Within ωB97M-V/SMD//B3LYP-D4, In–O bond cleavage in the indium silicate cluster model In(OH)2(H2O)–OSi(OH)3 by aqueous H2O2 with the reagent's O–O bond left intact (3 further explicit waters, etchant at 1 mol/L, a path on which the metal first binds the new group) (remark: this method missed its lab check; a structure keeps a stray imaginary mode; the metal has fewer neighbors than in many solids, so may react far more easily than its film; the metal may hold too few waters; ωB97M-V's barriers on metals are below measured ones; forms with a further bridge, which can be much lower, were left out) is found to have a Gibbs energy barrier at 25 °C (largest rise from the reactants or any minimum reached first) of 42.8 kJ/mol and a log10 of the Eyring rate per bond in s⁻¹ (25 °C, 1 mol/L of etchant) of 5.3.

a 6-atom Bi nanocluster on a single-layer 1T-SnS2 nanosheet (lowest form found, unreacted with the surface) was studied in DFT-PBEsol (remark: the same calculation in r2SCAN+rVV10 missed its lab check), where its binding energy per atom against free atoms (positive if bound) equals 2.52 eV, its energy to split into adsorbed clusters of 4 and 2 atoms equals 1.40 eV and its energy to split into adsorbed clusters of 3 and 3 atoms equals 1.42 eV.

the aqueous oxidation of the Si-Si bond of SiH(SiH3)F-SiH3 (a cluster model of silicon) by ClO⁻ (3 further explicit waters, etchant at 1 mol/L, multistep oxidation) was studied in DLPNO-CCSD(T)/CBS//B3LYP-D4 plus ωB97M-V/SMD solvation (remark: this method missed its lab check; no saddle was found, so a constrained structure stands in for it), where its Gibbs energy of the first transition state relative to the separated reactants (Si-O forms, 25 °C) equals 39.6 kJ/mol.

Within hybrid DFT (HSE06), interstitial H near the interface of nitrided SiO2 on Si0.75Ge0.25(110) strained to Si (9.5 Å into the Si0.75Ge0.25 from interface 1, bonded to 2 Si at charge +1, bonded to 1 Si at charge -1) (remark: one site in one model; a metastable level; this method missed its lab check; includes rebonding) is found to have a vertical level above valence band of Si0.75Ge0.25 (charge -1 to 0) of 0.02 eV, a relaxation energy after the vertical transition (charge -1 to 0) of 0.25 eV and a mass-weighted displacement ΔQ between the charge states (0/-1) of 6.1 amu^½ Å.

Within DFT (r2SCAN), the Mg-decorated Σ19 (331)[1-10] symmetric tilt GB in face-centred cubic Al (substituting for Al, 5.75 solute atoms per nm²) is found to have a shortest Mg-Mg distance of 2.82 Å, a shortest Mg-Al distance of 2.99 Å and an expansion normal to the boundary, relative to the clean one of 0.26 Å.

the Si-O hydrolysis step in acidic wet etching of SiO2 (modeled by the SiF3-OSiH3 cluster) with aqueous H3O⁺ (6 further explicit waters, etchant at 1 mol/L, associative path) was studied in LC-ωPBE-D3(BJ)/SMD//B3LYP-D4 (remark: this method missed its lab check; rough, as its top isn't a saddle; probably too high, as the hydronium must stay beside the bond), where its Gibbs energy barrier at 25 °C (largest rise from the reactants or any minimum reached first) equals 44.8 kJ/mol and its log10 of the Eyring rate per bond in s⁻¹ (25 °C, 1 mol/L of etchant) equals 5.0.

Within HSE06 on r2SCAN geometries, an O atom (bonded to 2 Ga and 1 Zn; 3.33 Å from the defect) at an O vacancy holding one H (charge -1; as H on metal; the missing O was bonded to 2 Ga and 1 Zn; nearest metals Ga at 1.5 Å, Ga at 1.7 Å, Zn at 2.3 Å, Ga at 3.2 Å and Ga at 3.3 Å) in amorphous In-Ga-Zn-O (In:Ga:Zn = 1:3:2) (remark: such values missed their lab check; a learned potential made the glass; metals trap two of the electrons, and in HSE06 such forms are almost never as stable as charge +1) is found to have a quadrupole coupling C_Q of ¹⁷O of 4.62 MHz.

Within BEEF-vdW + harmonic transition-state theory on rescaled rev-vdW-DF2 geometries and vibrations, outward diffusion of O at the Rh(111) surface (the most weakly bound atom of an adsorbed layer of 14.2 O atoms/nm² (8 per cell), with the others left on the surface, from its most stable site up to 2.15 Å deep to that on the surface) (remark: not checked against measurements; the saddle leads to a state with a displaced host atom) is found to have a log10 of the rate constant in s⁻¹ (200 °C) of 2.9, a log10 of the rate constant in s⁻¹ (300 °C) of 4.7 and a log10 of the rate constant in s⁻¹ (400 °C) of 6.1.

Within hybrid DFT (HSE06), Rh(Zn) in ordered Mg0.125Zn0.875Se (No. 216) (an ordered alloy, on the 4b site with 4 Se neighbours at a mean 2.47 Å) (remark: less sure for a partly filled d or f shell; the host's gap may be too narrow) is found to have a transition level above valence band (+1/0) of 0.29 eV, a transition level below conduction band (+1/0) of 2.21 eV, a transition level above valence band (0/-1) of 2.03 eV and a transition level below conduction band (0/-1) of 0.47 eV.

substitutional Ti on the Ru site at the Σ7(321)[-111] symmetric tilt grain boundary in CsCl-type RuAl (1.0 solute atoms per nm²) was studied in PBEsol + Landauer transport (remark: the same calculation in r2SCAN missed its lab check on pure metals' clean boundaries; may not be converged), where its specific resistance added to the clean boundary's equals 0.010 fΩ m², its specific resistance equals 1.07 fΩ m², its mean electron reflection probability equals 59.5 % and its Landauer conductance per area equals 0.5535 ×10¹⁵ S/m².

the aqueous cleavage of the Ga-O bond of GaF2(H2O)-OGa(OH)2(H2O) (a cluster model of Ga2O3) by water (3 further explicit waters, in pure water, hydrolysis) was studied in PBE0-D3(BJ)/SMD//B3LYP-D4 (remark: this method missed its lab check; includes the metal's uptake of water; the metal may hold too few waters; forms with a further bridge, which can be much lower, were left out), where its Gibbs energy of the product complex relative to the separated reactants (25 °C) equals -9.1 kJ/mol.

The reaction GeH4(g) + H* → GeH3* + H2(g) (exchange with a surface group; the molecule's Ge atom gives one of its own H atoms to the leaving group, and takes the surface's) at a surface Sn atom next to Ge on Ge(001)-2x1:H (2.56 nm² cell) was studied in transition-state theory on HSE06-D3(BJ)//r2SCAN+rVV10 (remark: not checked against measurements), where its log10 of the rate of crossing the barrier in s⁻¹ (from the gas at 1 Torr, per free site, 300 °C) equals -11.4, its log10 of the rate of crossing the barrier in s⁻¹ (from the gas at 1 Torr, per free site, 400 °C) equals -8.9, its log10 of the rate of crossing the barrier in s⁻¹ (from the gas at 1 Torr, per free site, 500 °C) equals -7.1, its log10 of the rate constant of crossing the barrier in s⁻¹ (from the adsorbed state, 300 °C) equals -4.6, its log10 of the rate constant of crossing the barrier in s⁻¹ (from the adsorbed state, 400 °C) equals -1.9 and its log10 of the rate constant of crossing the barrier in s⁻¹ (from the adsorbed state, 500 °C) equals 0.1.